Computed values

HSE06 gives V_O–H complex near the a-Al2O3/a-SiO2 interface (2.1 Å into the amorphous Al2O3 from interface 1) (remark: one site in one model; an unsure charge correction; a lower structure may be missing; not checked against measurements) a binding energy (positive if bound) relative to interstitial H 2.1 Å into the amorphous Al2O3 (Fermi level at mid-gap of amorphous Al2O3) of 0.18 eV.